r²SCAN+rVV10 predicts that the band of the bend of CH bonded to two C and Hf (mixed with the C-C stretch of CH bonded to two C and Hf; the highest in wavenumber of 6 such; 2 modes per cell) at the reacting site after the step Si-H* + HfCp(NMe2)3 → Si-Hf(C5H5)(NMe2)2* + HNMe2 on Si(100)-(2×1), with one H on each dimer atom (1.2 nm² cell) (remark: the product may have lower forms) has a share of the assigned vibration in the band of 53 %.
r²SCAN+rVV10 gives the band of the skeletal bend at C bonded to three C and Pt (mixed with the skeletal bend at CH bonded to two C and Pt; the higher in wavenumber of 2 such; one mode per cell) at the reacting site after the step Pt(MeCp)Me3 → Pt(MeCp)Me2* + Me* on Ru(0001) with a (2×2) O adlayer at quarter-monolayer coverage in hcp hollows (A_cell = 1.0 nm²) (remark: the product may have lower forms) a share of the assigned vibration in the band of 61 %.
r²SCAN+rVV10 gives the band of the bend of OH bonded to Ga and In (mixed with the bend of OH bonded to two Zn; the lower in wavenumber of 2 such; one mode per cell) at the reacting site before the step O-H* + HfCl4 → O-HfCl3* + HCl on OH-terminated amorphous InGaZnO4 (6.9 OH nm⁻²) (A_cell = 1.2 nm²) (remark: one small patch, and a learned potential made the glass) a share of the assigned vibration in the band of 79 %.
r²SCAN+rVV10 gives the band of the skeletal bend at Si bonded to four O (mixed with the Si-O stretch of O bonded to C and Si; torsion of OH bonded to Si; one mode per cell) at the reacting site after the step O-H* + Si(nPr)(OMe)3 → O-Si(OMe)3* + C3H8 on (101)-oriented alpha-cristobalite SiO2 with 4.9 Q3 Si-OH surface sites per nm² (A_cell = 1.6 nm²) (remark: the product may have lower forms) a share of the assigned vibration in the band of 24 %.
r²SCAN+rVV10 gives the band of the bend of OH bonded to Hf and two Zr (mixed with the bend of OH bonded to two Zr; the higher in wavenumber of 2 such; one mode per cell) at the reacting site after the step O-H* + HfCl4 → O-HfCl3* + HCl on hydroxylated monoclinic ZrO2(001), with 7.5 bridging OH per nm² (1.1 nm² cell) (remark: the product may have lower forms) a share of the assigned vibration in the band of 78 %.
r²SCAN+rVV10 predicts that the band of the skeletal bend at N bonded to two C and two W (mixed with the antisymmetric W-N stretch of N bonded to two C and two W; the 2nd highest in wavenumber of 3 such; one mode per cell) at the reacting site after the step SiMe3(NMe2) → SiMe3* + NMe2* on bare W(110) (1.1 nm² cell) (remark: the product may have lower forms) has a share of the assigned vibration in the band of 42 %.
r²SCAN+rVV10 predicts that the band of the Hf-O stretch of OH bonded to two Hf (mixed with the bend of OH bonded to two Hf; the higher in wavenumber of 2 such; one mode per cell) at the reacting site after the step O-H* + HfCl4 → O-HfCl3* + HCl on hydroxylated m-HfO2(-111) surface (OH coverage: 2.3 nm⁻² terminal, 2.3 nm⁻² bridging) (A_cell = 1.3 nm²) (remark: the product may have lower forms; less sure, as it couples to atoms that were held) has a share of the assigned vibration in the band of 45 %.
r²SCAN+rVV10 gives the band of the skeletal bend at CH bonded to two C and Ir (the 2nd highest in wavenumber of 4 such; one mode per cell) at the reacting site after the step RuCp2 → Ru(C5H5)* + C5H5* on (2×2)-O/Ir(111), 0.25 ML in fcc hollow sites (A_cell = 1.0 nm²) (remark: the product may have lower forms) a share of the assigned vibration in the band of 75 %.
r²SCAN+rVV10 gives the band of the Al-O stretch of OH bonded to Al (mixed with the antisymmetric Al-O stretch of OH bonded to three Al; the 3rd highest in wavenumber of 3 such; one mode per cell) on OH-terminated amorphous Al2O3 (7.2 OH nm⁻²) (A_cell = 1.1 nm²) (remark: one small patch, and a learned potential made the glass; less sure, as it couples to atoms that were held) a share of the assigned vibration in the band of 30 %.
r²SCAN+rVV10 gives the band of the wag of NH2 bonded to Hf and Si (the 3rd highest in wavenumber of 3 such; one mode per cell) at the reacting site before the step N-HfCl3* + N2H4 → N-HfCl2(NHNH2)* + HCl (earlier: HfCl4 binds at N-H and loses Cl as HCl) on NH2/NH-terminated β-Si3N4(0001) (6.0 NH2 nm⁻², 6.0 NH nm⁻²) (A_cell = 1.5 nm²) (remark: less sure, as it couples to atoms that were held) a share of the assigned vibration in the band of 78 %.
r²SCAN+rVV10 gives the band of the bend of NH bonded to Ga and Si (the lower in wavenumber of 2 such; one mode per cell) at the reacting site after the step N-H* + SiMe3(NMe2) → N-SiMe3* + HNMe2 on GaN(10-10) fully covered with Ga–NH2 and N–H groups (one adsorbate per top-layer Ga or N) (A_cell = 1.0 nm²) (remark: the product may have lower forms) a share of the assigned vibration in the band of 58 %.
r²SCAN+rVV10 gives the band of the rock of CH3 bonded to Mg and Si (mixed with the rock of CH3 bonded to Si; the lower in wavenumber of 2 such; 2 modes per cell) at the reacting site after the step SiMe3(NMe2) → SiMe3* + NMe2* on MgO(100), clean surface (A_cell = 1.4 nm²) (remark: the product may have lower forms) a share of the assigned vibration in the band of 49 %.